Calculated properties

r²SCAN+rVV10 gives In_4 cluster on the clean InP(110) surface (minimum-energy piled-up or vertical arrangement) (remark: the heaped form may be barely stable, or a saddle) a minimum In–In distance within the cluster of 3.13 Å, a minimum distance to surface P atoms of 2.71 Å, a net Bader charge of the cluster of 1.10 e, a net Hirshfeld spin moment of the cluster of 0.0 μ_B and an adhesion energy relative to the free cluster frozen in its supported geometry (positive = bound) of 4.08 eV.

GGA-PBEsol predicts that In5 cluster on Rh(111) (minimum-energy piled-up or vertical arrangement) has a minimum In–In distance within the cluster of 3.09 Å, a minimum distance to surface Rh atoms of 2.60 Å, a net Bader charge of the cluster of 1.46 e, a net Hirshfeld spin moment of the cluster of 0.0 μ_B and an adhesion energy relative to the free cluster frozen in its supported geometry (positive = bound) of 10.59 eV.

GGA-PBEsol gives a 2-atom In cluster on θ-TaN(0001) with a full layer of NH in the sites of the next N (minimum-energy piled-up or vertical arrangement) (remark: an idealized termination) a minimum In–In distance within the cluster of 2.99 Å, a minimum distance to surface N atoms of 2.25 Å, a net Bader charge of the cluster of 0.82 e, a net Hirshfeld spin moment of the cluster of 0.5 μ_B and an adhesion energy relative to the free cluster frozen in its supported geometry (positive = bound) of 1.50 eV.

r²SCAN+rVV10 gives a 4-atom In nanocluster on the CH3-capped Si(111) surface, one CH3 per top Si atom (lowest-energy flat-lying configuration) a minimum In–In distance within the cluster of 2.93 Å, a minimum distance to surface H atoms of 3.04 Å, a net Bader charge of the cluster of 0.08 e, a net Hirshfeld spin moment of the cluster of 0.0 μ_B and an adhesion energy relative to the free cluster frozen in its supported geometry (positive = bound) of 0.58 eV.